formula, space group, functional, remark, GaAlTeS–GaAlSeS mixing energy (P3m1 endmembers as reference) [meV per atom]
Al2Ga2TeSeS2, No. 6, PBEsol+D3(BJ), doubtful: it includes the strain energy of another functional's geometry, 3.021